Crystal & Space group & Theory & Result \\
\hline
Mn2HfSe4 & Cmmm, no. 65 & r2SCAN meta-GGA & theoretical density 6.30 g/cm^3; E_compound − E_competing phases 38 meV atom⁻¹; cohesive energy 4.44 eV/atom \\
VSb2Se7 & P-1 & r²SCAN+rVV10 & theoretical density 5.32 g/cm^3; E_compound − E_competing phases 86 meV atom⁻¹; cohesive energy 3.26 eV/atom \\
Mg3B2N4 & P-6, no. 174 & r2SCAN meta-GGA & theoretical density 2.52 g/cm^3; E_compound − E_competing phases 183 meV atom⁻¹; cohesive energy 5.02 eV/atom \\
Be4P2Te & P4_2/nmc, no. 137 & r²SCAN+rVV10 & theoretical density 3.43 g/cm^3; E_compound − E_competing phases 46 meV atom⁻¹; cohesive energy 3.91 eV/atom \\
InSbTe2 & R-3m, no. 166 & r²SCAN+rVV10 & theoretical density 6.49 g/cm^3; E_compound − E_competing phases 86 meV atom⁻¹; cohesive energy 2.79 eV/atom; DOS at the Fermi level 0.05 per eV per atom \\
YCoMnF7 & Pnma, no. 62 & r²SCAN+U & theoretical density 4.38 g/cm^3; E_compound − E_competing phases 78 meV atom⁻¹ \\
Rh2WO6 & P4_2/mnm, no. 136 & r2SCAN meta-GGA & theoretical density 8.31 g/cm^3; E_compound − E_competing phases -5 meV atom⁻¹; cohesive energy 5.50 eV/atom \\
Cu5AgP2 & P4/nmm, no. 129 & r²SCAN+rVV10 & theoretical density 7.48 g/cm^3; E_compound − E_competing phases 24 meV atom⁻¹; cohesive energy 3.93 eV/atom; DOS at the Fermi level 0.36 per eV per atom \\